Compound	Symmetry	Case	Method	Remark	Defect formation energy [eV]	observed
BaVSnF₆	P1	neutral F vacancy (site 6 of 6), 27-atom cell, from the pure elements	HSE	doubtful: it includes the strain energy of another functional's geometry	5.66	-
hcp Cd	P6₃/mmc	neutral monovacancy, 36-atom cell, from the pure elements	MACE-MPA-0 (machine-learned potential)	-	0.29	Cd (hcp, P63/mmc): vacancy formation energy = 0.41 eV (differential dilatometry)
SnSi6	Cm	neutral Sn vacancy (site 1 of 2), 42-atom cell, Sn-rich	SevenNet-0 (machine-learned potential)	-	1.28	-
MoPd₉Ag₂	P4/mmm	neutral interstitial O atom, 24-atom cell, from the pure elements	optB88-vdW	doubtful: it includes the strain energy of another functional's geometry	-0.05	-
η2-AlCu	-	neutral Al vacancy (next to 6 Al and 6 Cu), 30-atom cell, Al-rich	GGA-PBEsol	-	1.16	-
Sr2NiCuAs2	P-6m2	neutral Cu-on-As antisite (next to 3 Ni), 24-atom cell, from the pure elements	r²SCAN	doubtful	3.37	-
Ti₅MoCu₂	I4/mmm	neutral Mo vacancy, 32-atom cell, from the pure elements	LDA	doubtful: it includes the strain energy of another functional's geometry	3.05	-
LaGe₅	Immm	neutral interstitial O atom, 24-atom cell, Ge-rich	r²SCAN	-	-2.27	-